Calculated properties

1. ZrSeS (P2<sub>1</sub>/m, No. 11), neutral point defect V<sub>Zr</sub>, Zr-rich: r2SCAN+rVV10 E<sub>form</sub> 6.96 eV
2. yttrium zirconium oxide (Y<sub>2</sub>ZrO<sub>5</sub>) (Pnma, No. 62), neutral point defect V<sub>O</sub>, O-rich: DFT (r2SCAN) E<sub>form</sub> 6.51 eV
3. hexagonal GaTe (P6<sub>3</sub>/mmc, No. 194), neutral point defect V<sub>Te</sub>, Te-rich: r2SCAN+rVV10 E<sub>form</sub> 2.96 eV
4. zinc tantalum oxide (Zn<sub>3</sub>Ta<sub>2</sub>O<sub>8</sub>) (C2/c, No. 15), neutral point defect V<sub>O</sub>, O-rich: DFT (r2SCAN) E<sub>form</sub> 5.16 eV
5. intermetallic Y<sub>6</sub>Co<sub>2</sub>In (Immm, No. 71), neutral point defect V<sub>In</sub>, In-rich: DFT (r2SCAN) E<sub>form</sub> 1.97 eV
6. Ba2NiOsO6 (P-3m1), neutral O vacancy, O-rich: DFT (r2SCAN) E<sub>form</sub> 3.05 eV
7. Tl<sub>3</sub>GeTe<sub>3</sub> (P-1, No. 2), neutral point defect V<sub>Te</sub>, Te-rich: r2SCAN+rVV10 E<sub>form</sub> 1.07 eV
8. nickel hafnium antimonide (Ni<sub>2</sub>HfSb) (P6<sub>3</sub>/mmc, No. 194), neutral point defect V<sub>Ni</sub>, Ni-rich: DFT (r2SCAN) E<sub>form</sub> 0.69 eV
9. magnesium zirconium nitride (MgZr<sub>3</sub>N<sub>4</sub>) (I4/mmm, No. 139), neutral point defect V<sub>N</sub>, N-rich: DFT (r2SCAN) E<sub>form</sub> 3.98 eV
10. V2C (P-3m1), neutral C vacancy, C-rich: DFT (r2SCAN) E<sub>form</sub> 2.94 eV
11. YAG (Y3Al5O12) (Ia-3d), neutral O vacancy, O-rich: DFT (r2SCAN) E<sub>form</sub> 6.97 eV
12. strontium lead sulfide (SrPb<sub>3</sub>S<sub>4</sub>) (R-3m, No. 166), neutral point defect V<sub>S</sub>, S-rich: HSE06+D3 E<sub>form</sub> 2.65 eV
13. scandium tantalum nitride (Sc<sub>3</sub>TaN<sub>4</sub>) (Cmmm, No. 65), neutral point defect V<sub>N</sub>, N-rich: DFT (r2SCAN) E<sub>form</sub> 3.91 eV
14. Cs2MgTe2 (Ibam), neutral Mg vacancy, Mg-rich: r2SCAN+rVV10 E<sub>form</sub> 4.08 eV
15. barium titanium oxide (Ba<sub>2</sub>Ti<sub>6</sub>O<sub>13</sub>) (C2/m, No. 12), neutral point defect V<sub>O</sub>, O-rich: DFT (r2SCAN) E<sub>form</sub> 5.81 eV
16. intermetallic Y<sub>2</sub>MnIr<sub>3</sub> (P6<sub>3</sub>/mmc, No. 194), neutral point defect V<sub>Mn</sub>, Mn-rich: DFT (r2SCAN) E<sub>form</sub> 2.45 eV